First-principles data

Crystal, Space group, Theory, Remark, net magnetic moment μ [μB per atom]
In2VAsSe6, Pm, r²SCAN+rVV10, the magnetic order is undecided, 0.2
Zr2WN4, #11, r²SCAN, -, 0.0
NaCaSb, #189, r²SCAN, -, 0.0
Ni3IrO5, P21/c, r²SCAN+U, -, 0.0
HgBe4Se5, #4, r²SCAN+rVV10, -, 0.0
Mg2Ni5Mn4Al2Ge5O24, #1, r²SCAN, -, 0.0
BaCrS2, P4/nmm, r²SCAN, the magnetic order is undecided, 0.0
Co2CuGe3, C2/m, r²SCAN, -, 0.0
CuVF3, F-43m, r²SCAN+U, -, 0.5
Sr2La2FeTi3SiN7, #11, r²SCAN, -, 0.0
BaSc2ZrO6, C2/m, r²SCAN, -, 0.0
ScRhSi, #62, r²SCAN, -, 0.0